First-principles data

KO3Cl phase II in R3m by DFT (PBEsol) → lowest zone-centre optic mode frequency (negative when imaginary) 97.35 1/cm, orientationally averaged electronic relative permittivity εr,∞ 2.480, orientationally averaged refractive index in the long-wavelength limit 1.575, ne − no -0.125; vs experimental value: KO3Cl (P21/m): size of the birefringence = 0.115 (at 589 nm); KO3Cl (monoclinic, P21/m): refractive index = 1.409 (at 589 nm, lower of two listed indices)